First-principles data

## TiCd in Pm-3m
SCAN results
remark: doubtful: it includes the strain energy of another functional's geometry
E − E(P4/nmm): 92.07 meV atom⁻¹

## Sn2GeSiS8 in Cmm2
revPBE results
remark: doubtful: it includes the strain energy of another functional's geometry
ΔHf: -0.04 eV/atom

## RhIrO4 in Cmmm
DFT (PBEsol) results
average DOS within approximately ±0.2 eV of the Fermi level: 0.505 states/eV per atom

## GdTlIn8Se6 in I4/m
PBE+U results
lattice parameter along the a axis: 8.709 Å
unit cell dimension c: 12.50 Å

## Na2Ga2Se3Te in P3m1
PBE+D3 results
remark: doubtful: it includes the strain energy of another functional's geometry
ΔHf: -0.64 eV/atom

## La3AlO6 in R32
DFT (PBEsol) results
D_calc: 5.963 g/cc
mean distance to the closest neighbouring atom: 2.130 Å
lattice parameter along the a axis: 5.895 Å
unit cell dimension c: 29.96 Å
mean La-site bond distance (CN = 6): 2.422 Å

## GeS, two-dimensional (2D) nanosheet, biaxially strained in plane by +3%
MACE-MPA-0 (machine-learned potential) results
remark: without LO-TO splitting
highest Γ-point phonon frequency: 309 cm^-1

## In2GaAlP4 in R3m
mBJ results
conduction-band effective mass: 0.18 m_0